| compound | system | functional | remark | result |
|---|---|---|---|---|
| pristine Co(0001) | Hf(NO3)4 adsorbed, 0.84 nm² cell | transition-state theory on r2SCAN+rVV10 | a lower, reacted state exists | Arrhenius activation energy of molecular desorption (250 °C) 2.64 eV; log10 of the prefactor of molecular desorption in s⁻¹ (250 °C) 19.5; log10 of the rate constant of molecular desorption in s⁻¹ (150 °C) -12.0; log10 of the rate constant of molecular desorption in s⁻¹ (250 °C) -5.9; log10 of the rate constant of molecular desorption in s⁻¹ (350 °C) -1.9; log10 of the rate constant of molecular desorption in s⁻¹ (450 °C) 1.0 |
| bare W(110) | reaction HfCp(NMe2)3 → C11H22HfN3* + H* (by C-H scission; HfCp(NMe2)3 = (cyclopentadienyl)tris(dimethylamido)hafnium) at a full inhibitor layer of thiophene (bound by thiophene → C4H4S*; 2.7 per nm²), 1.48 nm² cell, gas at 10 Pa | transition-state theory on optB88-vdW//r2SCAN+rVV10 | not checked against measurements; a product has no bond to the surface, and might desorb; assumes that the H is carried off; with estimated vibrations | log10 of the net rate per site in s⁻¹, ignoring competing reactions (150 °C) -6.3; log10 of the net rate per site in s⁻¹, ignoring competing reactions (250 °C) -6.5; log10 of the net rate per site in s⁻¹, ignoring competing reactions (350 °C) -6.6 |